First-principles data

| Formula | Symmetry | System | Theory | Remark | Result |
|---|---|---|---|---|---|
| SrSeO3 | P21/m | O vacancy, site 2e at 0.83 0.25 0.89 | hybrid DFT (HSE06) | - | trap level E_t − E_v (2+/+) 1.57 eV; trap depth E_c − E_t (2+/+) 3.58 eV; trap level E_t − E_v (+/0) 1.96 eV; trap depth E_c − E_t (+/0) 3.19 eV |
| cadmium telluride | - | Sb at the Te position, in the growth environment that most promotes this defect | r²SCAN+rVV10 with HSE06 band edges | further charges may be stable | defect formation energy with E_F halfway between the VBM and CBM 0.65 eV |
| monoclinic HfO2 | P21/c | La on Hf's site next to Lu on Hf's site | hybrid DFT (HSE06) | the host may rearrange around La_Hf–Lu_Hf(0) | metastable trap level E_t − E_v (0/-) 1.27 eV; metastable trap depth E_c − E_t (0/-) 4.42 eV |
| WC-type MoN | P-6m2 | dilute Al solute | DFT (r2SCAN) | it replaces Mo; with a chemical potential of 0.0 eV for the replaced atom | solution enthalpy referenced to the pure solute element -0.99 eV |
| tetragonal YbPd2Si2 | I4/mmm, #139 | (103) surface, outermost layer Pd, subsurface Si | DFT (r2SCAN) | - | average surface stress (f_xx + f_yy)/2 (positive in tension) 0.7 N/m |
| monoclinic CaGe4O9 | C2, #5 | La at the Ca position | r²SCAN with HSE06 band edges | - | trap level E_t − E_v (+/-) 4.46 eV; trap depth E_c − E_t (+/-) 0.71 eV |
| rhombohedral Ba2La2CoTe2O12 | R-3, #148 | (01-15) surface, outermost layer O (out of TeO3), subsurface LaO2, Ba, O, TeO2 (out of TeO3), Co, TeO3, O, Ba, LaO2, LaO2, Ba, O, TeO3 and Co | r²SCAN+U | - | surface energy σ 1.36 J/m^2 |
| monoclinic CaGa4 | C2/m, #12 | aluminum dissolved at low concentration | DFT (r2SCAN) | it replaces Ga; with a chemical potential of -0.17 eV for the replaced atom | solution enthalpy referenced to the pure solute element -0.07 eV |
| tetragonal RbGdTe4 | P4/nbm, #125 | (001) surface, outermost layer a half layer of Rb, subsurface 2 Te, from the bulk band edges | hybrid DFT (HSE06) | The ionisation energy lies outside the usual range, so it may be wrong | conduction band minimum below the vacuum level 0.80 eV |
| tetragonal ordered Ta0.375Nb0.625 | P4/mmm, #123 | (100) surface, outermost layer TaNb3, subsurface Ta2Nb2 | DFT (r2SCAN) | - | WF 3.59 eV |
| orthorhombic Mg2OSe | Pmmn, #59 | (001) surface, outermost layer MgSe, subsurface O, from the bulk band edges | DFT (r2SCAN) | - | valence band maximum below the vacuum level 5.56 eV |
| BaGeTeO6 | P-6c2 | Sb on Te's site | r²SCAN with HSE06 band edges | further charges may be stable | unpaired-spin count for q = 0 1; unpaired-spin count for q = -1 0.00 |
| orthorhombic Cu2GaF6 | Pnnm, #58 | (001) surface, outermost layer Cu, subsurface 2 F | DFT (r2SCAN) | - | average surface stress (f_xx + f_yy)/2 (positive in tension) 0.8 N/m |
| BaCu2Se2 | Pnma | Br on Se's site, site 4c at 0.34 0.25 0.46 | r²SCAN with HSE06 band edges | further charges may be stable | trap level E_t − E_v (+/0) 1.68 eV; trap depth E_c − E_t (+/0) 0.01 eV |
| trigonal BaZrV2O8 | P-3m1, #164 | (10-12) surface, outermost layer O, subsurface O | DFT (r2SCAN) | - | energy of filled surface states above the top of the valence band 0.42 eV; average surface stress (f_xx + f_yy)/2 (positive in tension) 1.0 N/m |
| monoclinic Ba2Cu2O3 | C2/m, #12 | neutral Cu monovacancy, in the copper-rich limit | DFT (r2SCAN) | - | energy of formation with atoms fixed at their unrelaxed positions 2.02 eV; net moment change 1 Bohr magnetons |
| trigonal lithium hexathiohypodiphosphate | P-3m1, #164 | Li monovacancy, 6h position, fractional coordinates 0.33, 0, 0.5, optimal growth conditions for forming this defect | r²SCAN with HSE06 band edges | further charges may be stable | defect formation energy with E_F halfway between the VBM and CBM -0.36 eV |
| monoclinic La2Ni2Zn3Al | Cm, #8 | (010) surface, outermost layer La2Ni2Zn3Al, subsurface La2Ni2Zn3Al | DFT (r2SCAN) | - | average surface stress (f_xx + f_yy)/2 (positive in tension) 1.3 N/m |
| hexagonal ScAl3C3 | P6_3/mmc, #194 | Co at the Sc position, in the growth environment that most promotes this defect | r²SCAN with HSE06 band edges | further charges may be stable | defect formation energy with E_F halfway between the VBM and CBM 2.91 eV |
| monoclinic sodium zinc phosphate | P2_1/c, #14 | O self-interstitial | r²SCAN with HSE06 band edges | - | zero-phonon transition energy for electron capture by the q = -1 defect 1.56 eV; Franck–Condon shift for electron capture at charge -1 1.72 eV; mean phonon energy E_ph for capture of an electron by the -1 charge state 70 meV; S (Huang–Rhys, lower bound) for e⁻ capture at q = -1 24.5; classical activation energy for non-radiative electron capture by a centre of charge -1 0.00 eV |
| alpha-Bi2O2(SeO3) | Aem2, #39 | O monovacancy, site 4a: 0 0 0.25 | r²SCAN+rVV10 with HSE06 band edges | further charges may be stable | trap level E_t − E_v (2+/0) 2.68 eV; trap depth E_c − E_t (2+/0) 1.38 eV |
| hexagonal Zr3Ti2Ga3 | P6_3/mcm, #193 | (10-10) surface, outermost layer Zr, subsurface Ti | DFT (r2SCAN) | - | WF 3.30 eV |
| orthorhombic cesium tetrabromozincate | Pnma, #62 | (001) surface, outermost layer Cs, subsurface 2 Br, from the bulk band edges | hybrid DFT (HSE06) | - | valence band maximum below the vacuum level 6.64 eV |
| orthorhombic LiTlO | Pmmn, #59 | - | r²SCAN+rVV10 | - | monolayer electron affinity χ 4.13 eV; monolayer thickness excluding van der Waals radii 5.36 angstrom; stacking period per layer in the parent crystal 8.38 angstrom; shortest interlayer contact 3.88 angstrom |